{"formula": "RhRuTaO₆", "sg": "P4₂nm", "xc": "r²SCAN", "density-of-states mass of conduction electrons [m_0]": 10, "conduction band effective density of states N_c at 300 K [cm⁻³]": 8.5e+20, "CB1–CB2 separation within the CBM spin channel [eV]": 0.00, "hole effective mass m_p* [m_0]": 3.3, "hole DOS mass m_dh [m_0]": 3.6, "effective density of states for holes at T = 300 K [cm⁻³]": 1.7e+20}
{"formula": "KFe₃(SeO₄)₂(OH)₆", "sg": "R3̄m", "xc": "r2SCAN+U", "density-of-states mass of conduction electrons [m_0]": 10, "conduction band effective density of states N_c at 300 K [cm⁻³]": 8.2e+20, "CB1–CB2 separation within the CBM spin channel [eV]": 0.00, "energy separation to the opposite-spin conduction band minimum [eV]": 0.15, "hole effective mass m_p* [m_0]": 1.4, "hole DOS mass m_dh [m_0]": 1.7}
{"formula": "Ba₃Sr₄O₇", "sg": "Immm", "xc": "r²SCAN", "density-of-states mass of conduction electrons [m_0]": 1.3, "conduction band effective density of states N_c at 300 K [cm⁻³]": 3.5e+19, "energy separation between the two lowest conduction bands [eV]": 0.10, "hole effective mass m_p* [m_0]": 1.1, "hole DOS mass m_dh [m_0]": 3.7, "effective density of states for holes at T = 300 K [cm⁻³]": 1.8e+20}
{"formula": "Cs4Zr6BBr17", "sg": "P-421m", "xc": "r2SCAN+rVV10", "density-of-states mass of conduction electrons [m_0]": 9.7, "conduction band effective density of states N_c at 300 K [cm⁻³]": 7.6e+20, "energy separation between the two lowest conduction bands [eV]": 0.00, "hole effective mass m_p* [m_0]": 5.3, "hole DOS mass m_dh [m_0]": 3.3, "effective density of states for holes at T = 300 K [cm⁻³]": 1.5e+20}